First-principles data

Crystal	Space group	Case	Theory	Remark	Result
diamond cubic silicon	Fd-3m	boron interstitial, charge 0, spin 1/2, about Cs symmetry, nucleus: B with 4 Si at 1.98 to 2.14 Å, part of the defect and with the most spin	PBEsol on HSE06 geometries	this charge is never the stable one	isotropic ¹¹B hyperfine coupling a 24.5 MHz; axial ¹¹B hyperfine coupling b (A∥ = a + 2b) 15.3 MHz; quadrupole coupling eQVzz/h of ¹¹B -1.22 MHz; net spin on the atom (in its Voronoi cell) 0.262 electrons
zinc-blende indium phosphide	-	copper incorporated on the indium sublattice, lowest-energy structure taken separately for each charge	DD-r2SCAN	-	isotropic principal value of the elastic dipole (positive if it expands the crystal) (charge -2, Fermi level at the valence band top) -7.5 eV
bare (100) surface of MgO	-	etch step SF4(g) → F (on 1 Mg) + SF3 (on 2 Mg and 1 O) (SF4 breaking its S-F bond), in-plane cell area of 1.41 nm²	r2SCAN+rVV10	the saddle covers only a later part of the step; charges from the smooth valence density	total Bader charge of the atoms that came from the gas (at the transition state) -0.46 e
gas-phase reaction BH2(NiPr2) → BH + HNiPr2	-	-	r2SCAN-D4//PBE0-D3(BJ)	not checked against measurements; the program warned about an electronic state	reaction enthalpy at 298 K 520.4 kJ/mol